{"formula": "Mg4Al11Ge4BN20", "sg": "P1", "xc": "r²SCAN", "highest piezoelectric coupling k² for thickness-shear vibration [%]": 7.7, "largest thin-film transverse piezoelectric coefficient e31,f [C m⁻²]": 0.98, "maximum energy harvesting figure of merit e31,f²/ε [GPa]": 10.9}